Calculated properties

[a calculation of effective masses (r²SCAN on HSE06's structure, without spin-orbit coupling)] zinc-blende aluminum nitride: closest approach in energy of the top valence band to the next lower band around the VBM = 0.00 eV, effective hole mass mh* along the direction of smallest mass = 1.38 m_0, hole effective mass in the heaviest direction = 1.38 m_0, magnitude of the exchange splitting of the valence band edge = 0.00 eV, energy separation between the highest and second-highest valence bands at the VBM k-point = 0.00 eV
[DFT (r2SCAN)] Mg2CdTe3 (Cc): magnetic moment = 0.00 μB per atom